an As vacancy near the interface of Al2O3 on Ga-terminated GaAs(001), 7.6 Å into the GaAs from interface 1, the upper cation-terminated (001) face of GaAs against Al2O3, at a site bonded to 4 Ga, Fermi level at the VBM of GaAs, against grey As; r2SCAN (remark: one site in one model; not checked against measurements); formation energy (charge +3) 3.92 eV; formation energy (charge +2) 3.70 eV; formation energy (charge +1) 3.20 eV; formation energy (charge 0) 3.66 eV; formation energy (charge -1) 4.07 eV
atomic H adsorbed on Al/Ni-terminated NiAl(110) precovered with 2.4 acac per nm², 1.64 nm² cell, acac: acetylacetonate; RPBE//rev-vdW-DF2 (remark: the same calculation in rev-vdW-DF2 missed its lab check on clean surfaces; the layer rearranges into a lower form than its reference); formation energy (against H2(g)) -0.24 eV
CH2C/RhAl(110) adsorption system (Al/Rh-terminated, 15.8 Al/nm² preadsorbed), lateral cell area: 1.01 nm²; RPBE//rev-vdW-DF2 (remark: the same calculation in rev-vdW-DF2 missed its lab check on clean surfaces; the surface itself rearranges); formation energy (against CH4(g) and H2(g)) 2.89 eV; change in adsorption energy from the clean surface (positive if weaker) -0.47 eV
Ta(N(CH3)2)2 adsorbed on Al-terminated Al3Ta(110) precovered with 17.2 Al per nm², lateral cell area: 1.4 nm²; optB88-vdW//rev-vdW-DF2 (remark: the same calculation in rev-vdW-DF2 missed its lab check on clean surfaces); formation energy (against Ta(s), CH4(g), NH3(g) and H2(g)) 2.71 eV; change in adsorption energy from the clean surface (positive if weaker) 0.20 eV